Calculated properties

Task: estimate the LDA+U result for TaFePb$_2$O$_6$ [P4/mmm, tetragonal] (-3.6% (110) biaxial strain) (remark: not the ground state).
Answer: magnetic moment per atom 0.5 μB per atom

Q: What does DFT-PBEsol give for Sn$_2$Mn$_2$Ca [Fmmm, orthorhombic] (with the lattice vectors of CaAg$_2$Sn$_2$)?
A: The magnetic moment per atom is 1.3 μB per atom.

Task: estimate the DFT-r2SCAN result for GaCrF$_6$ [R$\bar{3}$, rhombohedral].
Answer: magnetic moment per atom 0.4 μB per atom

Task: estimate the TM result for ReU$_3$O$_{12}$ [Im$\bar{3}$m, cubic] (+2.25% (110) biaxial strain).
Answer: magnetic moment per atom 0.1 μB per atom

Q: What does DFT-r2SCAN give for MnCa$_2$N$_3$ [P$\bar{1}$, triclinic]?
A: The magnetic moment per atom is 0.0 μB per atom.

Q: What does DFT-r2SCAN give for CoN$_2$ [P2$_1$/c, monoclinic] (with the lattice vectors of IrN$_2$)?
A: The magnetic moment per atom is 0.4 μB per atom.

Task: estimate the vdW-DF-cx result for NiPd$_3$Fe$_4$ [I4/mmm, tetragonal] (+1.6% (001) biaxial strain).
Answer: magnetic moment per atom 1.6 μB per atom

Task: estimate the DFT-r2SCAN result for FePd9Zn2 [P4/mmm].
Answer: magnetic moment per atom 0.4 μB per atom

Q: What does DFT-r2SCAN give for FeCr$_5$ [Cmmm, orthorhombic] (remark: doubtful: two programs disagree under PBEsol)?
A: The magnetic moment per atom is 0.3 μB per atom.

Q: What does DFT-r2SCAN give for NiPd$_2$Mn$_2$Co$_3$ [P$\bar{4}$m2, tetragonal]?
A: The magnetic moment per atom is 1.8 μB per atom.

Q: What does PBEsol+SOC give for bcc Fe [Im$\bar{3}$m, cubic] (+3% (110) biaxial strain, out-of-plane dimension fixed)?
A: The magnetic moment per atom is 2.2 μB per atom.
As measured, unstrained Fe (Im-3m) has a saturation moment per atom of 2.22 μB (from saturation magnetisation).

Q: What does DFT-PBEsol give for ordered Zr$_{0.5}$Ti$_{0.5}$Co [Fm$\bar{3}$m, cubic] (-2.4% (111) biaxial strain)?
A: The magnetic moment per atom is 0.0 μB per atom.